[PBEsol on r2SCAN geometries] extra Ru atom in hydrogenated amorphous silicon carbide (SiC:H) with 42% H, q = +1, EF = Eg/2 above the VBM, average of the lowest-energy sites of all cells (remark: not checked against measurements; the glass is a bond-switching model): solution energy (against bulk Ru) = 2.44 eV, solution energy (against a free Ru atom) = -5.33 eV
[ωB97X-D3(BJ)] gaseous GaFBr2⁻, doublet, anion of: dibromofluorogallium: zero-point energy = 0.088 eV
[r2SCAN ΔSCF on r2SCAN+rVV10 geometries] bare Cu(111) slab, Ge atom (bonded to 3 Cu of the surface) of reacted GeCl2 (split into Ge (on Cu) and 2 × Cl (on Cu)), θ = 1.14 nm⁻² (remark: its lab check passed, but had no case like this; a 3p hole stands in for the 3d one; other products may be lower): core-level Ge 3d5/2 binding energy (from the Fermi level, calibrated to one measured line) = 28.26 eV
[r2SCAN+rVV10] W self-adatom on W(110) with 25 at.% Si in the outermost layer (remark: the added element's arrangement is assumed): energy change on exchange with a surface atom = -1.980 eV
[r2SCAN meta-GGA] amorphous phase of In-Ga-Zn-O with 1:1:2 cation stoichiometry, 12 O atoms (those within 4 Å of the defect) at an O vacancy (charge 0; the missing O was bonded to 1 In, 1 Ga and 2 Zn; nearest metals In at 1.5 Å, Zn at 2.2 Å, Zn at 2.3 Å, Ga at 2.7 Å and Zn at 3.5 Å) (remark: not checked against measurements; a learned potential made the glass): mean initial-state O 1s binding-energy shift (relative to the same atoms without the defect) = -0.13 eV
[harmonic transition-state theory on rev-vdW-DF2] SiH2I2_ads → SiH2I_ads + I_ads on silicon-terminated tetragonal WSi2(112) (remark: this method missed its lab check on barriers): log10 of the forward rate constant in s⁻¹ (200 °C) = 11.1, log10 of the forward rate constant in s⁻¹ (300 °C) = 11.4, log10 of the forward rate constant in s⁻¹ (400 °C) = 11.6, log10 of the backward rate constant in s⁻¹ (300 °C, per site at unit coverages) = -1.0, log10 of the reaction probability per collision from the gas (300 °C) = -0.5
[LAK on r2SCAN geometries] amorphous phase of In-Ga-Zn-O with 1:2:1 cation stoichiometry, O atom (bonded to 3 Ga; 3.72 Å from the defect) at interstitial H (charge -1; as a hydroxyl; nearest metals Zn at 2.4 Å, Ga at 2.5 Å, Zn at 2.6 Å, Ga at 2.7 Å and Zn at 2.7 Å) (remark: such values missed their lab check; a learned potential made the glass; it may ionize in a larger cell; metals trap two of the electrons, and in HSE06 such forms are almost never as stable as charge +1): quadrupole coupling C_Q of ¹⁷O = 5.38 MHz
[r2SCAN+rVV10] otherwise uncovered (001) face of silicon in its 2×1 reconstruction, band of the Ge-Si stretch of SiH bonded to Ge and two Si (mixed with the motion of the slab's own bonds; one mode per cell) at the reacting site after the step SiH2* → SiH* + H* (bridging neighbouring atoms of two dimers in one row (Si and Ge)), cell area 2.4 nm² (remark: the product may have lower forms; less sure, as it couples to atoms that were held): harmonic wavenumber = 309 cm-1, harmonic wavenumber with D in place of H = 300 cm-1
[r2SCAN meta-GGA] InGaZnO4 (amorphous, quench rate = 270 K/ps), Zn atom (neighbours O at 1.96, 1.99, 2.01 and 2.03 Å; H at 1.79 Å; nearest metal Ga at 3.06 Å; 1.79 Å from the defect) at interstitial H (charge 0; as H on metal; nearest metals Zn at 1.8 Å, Ga at 2.3 Å, Zn at 2.4 Å, Ga at 2.5 Å and Ga at 3.3 Å) (remark: a learned potential made the glass; the structure isn't a minimum in HSE06; this form is never the stable one in HSE06): net s spin on the atom (in its PAW sphere) = -0.002 electrons, net p spin on the atom (in its PAW sphere) = 0.008 electrons, net d spin on the atom (in its PAW sphere) = 0.055 electrons
[r2SCAN+rVV10] unsupported (100) nanosheet of 9 cation layers taken from cubic rock-salt MgO (Fm-3m), clean surface (remark: not checked against measurements; the k-mesh can miss a band edge): ionisation energy (mean of both faces) = 5.48 eV, electron affinity (mean of both faces) = 1.20 eV, calculated band gap (counting any surface states) = 4.27 eV
[r2SCAN+rVV10] Be-doped rutile TiO2 with 1 Be replacing Ti and 2 interstitial H per 16 formula units, lowest-energy configuration found, relaxed to zero stress, space group P1, parent rutile axes with a ≤ b (remark: not checked against measurements; the rutile cell is partly reconstructed; the rutile cell can't hold a distortion that may lower it; undoped rutile TiO2 comes out much too soft; includes local shifts around the defects): mean polar displacement of Ti along a = 0.001 Å, mean polar displacement of Ti along b = 0.019 Å, mean polar displacement of Ti along c = 0.032 Å
[r2SCAN+rVV10] bare RuAl(110), surface Ru atom (bonded to 6 Al and 4 Ru, and to 2 C of the adsorbate; 0.2 Å above the adsorbate-free surface's top heavy atom; one of 2 alike) beside reacted Cr(CO)6 (split into C5CrO5 (on Al and Ru) and CO (on Al and Ru)), coverage 1.00 per nm² (remark: other products may be lower): shortest bond length Ru-Al = 2.58 Å, longest bond length Ru-Al = 2.74 Å, shortest bond length Ru-Ru = 2.93 Å, longest bond length Ru-Ru = 3.12 Å, shortest bond length Ru-C (to the adsorbate) = 2.10 Å, longest bond length Ru-C (to the adsorbate) = 2.21 Å
[r2SCAN on HSE06 geometries] cubic diamond (carbon), V_C-H_i pair, charge -2, spin 1/2, about Cs symmetry, nucleus: C with 4 C at 1.48 to 1.55 Å, 1.48 Å from the atom with the most spin, mean of 2 alike, the higher in isotropic coupling's size of 2 such (remark: in a test radical the isotropic part was over 25% off the all-electron value): isotropic ¹³C hyperfine coupling a = -15.6 MHz, axial ¹³C hyperfine coupling b (A∥ = a + 2b) = 0.84 MHz
[binary-encounter-Bethe (BEB) theory on Hartree-Fock orbitals with an ωB97M-V threshold] gaseous SeCl2, name: selenium dichloride (remark: not checked against measurements): total electron-impact ionization cross section at 10 eV = 0.128 Å², total electron-impact ionization cross section at 12 eV = 0.529 Å², total electron-impact ionization cross section at 15 eV = 1.57 Å², total electron-impact ionization cross section at 20 eV = 4.12 Å², total electron-impact ionization cross section at 30 eV = 7.30 Å², total electron-impact ionization cross section at 50 eV = 9.72 Å²
[transition-state theory on r2SCAN+rVV10] clean (001) surface of C54-TiSi2, reaction C4H10O3P* → C4H10O2P* + O* at a full inhibitor layer of butylphosphonic acid (bound by BuPO3H2 → PC4H10O3* + H*; 3.8 per nm²), 1.57 nm² supercell (remark: this method missed its lab check on layers' densities and losses; a higher saddle may lie on the way; the products may lie far above their lowest places; the slab has a lower form): log10 of the reverse rate constant in s⁻¹ (250 °C) = 0.4
[DD-RSH-CAM] disilicon dinitride oxide (Cmc21, No. 36), Zn_Si: distance from the Zn atom to its nearest neighbour, O (charge 0) = 1.80 Å, displacement of the Zn atom from the lattice site (charge 0) = 0.21 Å, distance from the Zn atom to its nearest neighbour, O (charge -1) = 1.84 Å, displacement of the Zn atom from the lattice site (charge -1) = 0.21 Å, distance from the Zn atom to its nearest neighbour, O (charge -2) = 1.87 Å, displacement of the Zn atom from the lattice site (charge -2) = 0.11 Å